Calculated properties

monoclinic ZrO$_{2}$, Y replacing Zr paired with Ti replacing Zr, charge 0, spin 1/2, about C1 symmetry, nucleus: Zr with 7 O at 2.01 to 2.35 Å, 2.19 Å from the atom with the most spin by HSE06 (remark: a lower, rearranged state exists; the isotropic part is numerically unsure by about 3 MHz; the isotropic part lacks core polarization) => ⁹¹Zr isotropic hyperfine coupling constant 11.9 MHz